Simulation summary

Q: What does r2SCAN meta-GGA give for monoclinic O8 Sc1 Ta2 Y1 (P2) (remark: doubtful: two programs disagree under PBEsol)?
A: The effective mass of electrons is 2.51 mₑ.

Q: What does r2SCAN+rVV10+SOC give for hexagonal Ge1 Mg1 S2 (P63mc)?
A: The effective mass of electrons is 0.41 mₑ.

Task: estimate the mTASK result for hexagonal Ba1 Cd1 O1 S1 (P63mc).
Answer: effective mass of electrons 0.34 mₑ

Task: estimate the EV93 result for monoclinic Br2 Cs1 F1 H1 Rb3 (Pm).
Answer: effective mass of electrons 0.77 mₑ

Task: estimate the DFT (PBEsol) result for monoclinic cesium dititanate (C2/m) (remark: doubtful).
Answer: effective mass of electrons 3.10 mₑ

Q: What does DFT-LDA give for orthorhombic Al1 Ca1 Ga1 S4 (Cmcm)?
A: The effective mass of electrons is 0.49 mₑ.

Q: What does DFT-LDA give for monoclinic Cs1 I6 K2 Tl3 (Cm)?
A: The effective mass of electrons is 0.33 mₑ.

Q: What does DFT (PBEsol) give for rhombohedral Ca1 O2 Sr1 (R-3m)?
A: The effective mass of electrons is 0.53 mₑ.

Task: estimate the r2SCAN+rVV10+SOC result for rhombohedral Ag2 Ba1 Cl6 Ge1 (R3).
Answer: effective mass of electrons 1.05 mₑ

Task: estimate the r2SCAN+D3(BJ) result for monoclinic As4 Br4 S3 Se1 (Cm).
Answer: effective mass of electrons 0.44 mₑ

Task: estimate the mBEEF result for tetragonal C5 Si4 Sn1 (I-4m2).
Answer: effective mass of electrons 0.30 mₑ

Q: What does rev-vdW-DF2 give for triclinic Ga2 Mg1 Se3 Te1 (P1)?
A: The effective mass of electrons is 0.17 mₑ.